First-principles data

| formula | symmetry | system | theory | remark | result |
|---|---|---|---|---|---|
| Nb5Mo | Cmmm | (010) surface, 20.5 Å film | SG4 | - | N(E) within ~0.2 eV of E_F 1.151 states/eV per atom |
| Pd2Se3 | Pbcn | (010) surface, 9.8 Å film | PBEsol | - | N(E) within ~0.2 eV of E_F 0.613 states/eV per atom |
| Sc2ZrIn(100) slab | I4/mmm | film thickness 10.9 Å | BEEF-vdW | - | N(E) within ~0.2 eV of E_F 1.691 states/eV per atom |
| Co3Ni2O8(100) slab | C2/m | film thickness 13.3 Å | r²SCAN+rVV10 | - | N(E) within ~0.2 eV of E_F 0.329 states/eV per atom; DOS spin polarization near E_F 51.84 %; largest single-site spin moment (m_max) 1.449 Bohr magnetons |
| LaPtAuSi2(100) slab | P4/nmm | film thickness 12.9 Å | optB86b-vdW | - | N(E) within ~0.2 eV of E_F 0.497 states/eV per atom |
| Ti4Nb2Mo | - | slab model of the (001) surface, t_film ≈ 12 Å, surface ∥ parent {11-20}_hex, Ta replacing the outermost Nb | HSE06 | - | N(E) within ~0.2 eV of E_F 1.017 states/eV per atom |
| TaW3N4(11-20) slab | P-6m2 | film thickness 7.2 Å | vdW-DF3-opt2 | - | N(E) within ~0.2 eV of E_F 0.489 states/eV per atom |
| La2RhPtP2 | P-6m2 | - | r²SCAN+D3(BJ) | - | N(E) within ~0.2 eV of E_F 0.299 states/eV per atom |
| Sc3Rh4Zn(10-10) slab | R-3m | film thickness 6.4 Å | AM05 | - | N(E) within ~0.2 eV of E_F 0.475 states/eV per atom |
| Ta2MoFe(110) slab | Fm-3m | film thickness 6.6 Å | r2SCAN | doubtful | N(E) within ~0.2 eV of E_F 0.884 states/eV per atom |
| Sc2SbBi(100) slab | Pbcm | film thickness 8.3 Å | PBEsol | - | N(E) within ~0.2 eV of E_F 0.252 states/eV per atom |
| Ti2Nb3Ru5(100) slab | C2/m | film thickness 19.4 Å | PBEsol | - | N(E) within ~0.2 eV of E_F 0.752 states/eV per atom |
| Fe6ZrGe4(0001) slab | R-3m | film thickness 19.7 Å | r²SCAN+rVV10 | not the ground state | N(E) within ~0.2 eV of E_F 0.458 states/eV per atom; DOS spin polarization near E_F -24.16 %; largest single-site spin moment (m_max) 2.939 Bohr magnetons |
| ζ-Fe2N-type CV2(001) slab | - | film thickness 7.5 Å | TASK | - | N(E) within ~0.2 eV of E_F 0.462 states/eV per atom |
| Hf2NiC(110) slab | Cmcm | film thickness 6.5 Å | PBEsol | - | N(E) within ~0.2 eV of E_F 0.598 states/eV per atom |
| LaIr2Al2 | - | (100) film, about 8 Å thick (on the ordered crystal's own axes), with Cd for the outermost Al | LDA | - | N(E) within ~0.2 eV of E_F 0.543 states/eV per atom |
| Be2Zr(10-11) slab | P6/mmm | film thickness 9.2 Å | PBEsol | - | N(E) within ~0.2 eV of E_F 0.569 states/eV per atom |
| VIr8 | - | slab model of the (110) surface, ~11 Å thick ({100} of the parent cubic lattice) | LDA | - | N(E) within ~0.2 eV of E_F 1.109 states/eV per atom |
| Zn2Cr3O8(100) slab | C2/m | film thickness 4.7 Å | rMS-RPBEl | - | N(E) within ~0.2 eV of E_F 0.412 states/eV per atom; DOS spin polarization near E_F 100 %; largest single-site spin moment (m_max) 2.172 Bohr magnetons |
| WCo | R-3m | - | r²SCAN+rVV10 | - | N(E) within ~0.2 eV of E_F 0.765 states/eV per atom; average v_F 4.907 10⁵ m/s; DOS spin polarization near E_F -8.89 %; largest single-site spin moment (m_max) 1.679 Bohr magnetons |
| In5Ge(010) slab | Cmmm | film thickness 8.2 Å | r2SCAN | - | N(E) within ~0.2 eV of E_F 0.459 states/eV per atom |
| Sc2AsSb(110) slab | P4/mmm | film thickness 11.2 Å | WC | - | N(E) within ~0.2 eV of E_F 0.101 states/eV per atom |
| Ti6Bi2N(0001) slab | P-3m1 | film thickness 9.6 Å | r²SCAN+rVV10+SOC | - | N(E) within ~0.2 eV of E_F 1.151 states/eV per atom |
| TiTa8 | I4/mmm | (100) surface, 4.9 Å film | r²SCAN+SOC | doubtful | N(E) within ~0.2 eV of E_F 0.874 states/eV per atom |
| BaIrRh2In4(10-10) slab | R-3m | film thickness 3.9 Å | HSE06 | doubtful | N(E) within ~0.2 eV of E_F 0.375 states/eV per atom |
| CrMnIrSi(110) slab | F-43m | film thickness 6.2 Å | r2SCAN | - | N(E) within ~0.2 eV of E_F 0.561 states/eV per atom; DOS spin polarization near E_F 51.40 %; largest single-site spin moment (m_max) 3.819 Bohr magnetons |
| W4Ni3(010) slab | Cm | film thickness 4.0 Å | HSE06 | doubtful: the cell's symmetry or starting geometry may have kept it from a lower structure | N(E) within ~0.2 eV of E_F 0.623 states/eV per atom |
| CoPdSb2(10-10) slab | P-3m1 | film thickness 10.3 Å | HISS | - | N(E) within ~0.2 eV of E_F 0.307 states/eV per atom |
| YNi2Ga(10-10) slab | R-3m | film thickness 11.8 Å | HSE06 | - | N(E) within ~0.2 eV of E_F 0.469 states/eV per atom |
| LiReO3(11-20) slab | R3c | film thickness 5.1 Å | r²SCAN+rVV10 | - | N(E) within ~0.2 eV of E_F 0.343 states/eV per atom |
| MgZrRh(001) slab | Pnma | film thickness 4.1 Å | LDA | - | N(E) within ~0.2 eV of E_F 0.959 states/eV per atom |
| Ir3Co4 | R3m | - | BEEF-vdW | - | N(E) within ~0.2 eV of E_F 1.216 states/eV per atom; DOS spin polarization near E_F -28.91 %; largest single-site spin moment (m_max) 1.749 Bohr magnetons |